Computed values

r2SCANh run on LiMoS2 (P-1) (remark: the crystal is unstable) finished: hydrolysis energy (forming H2S) = -0.14 eV per H₂O
r2SCANh run on LiRhS2 (No. 227) (remark: the crystal is unstable) finished: hydrolysis energy (forming H2S) = -0.12 eV per H₂O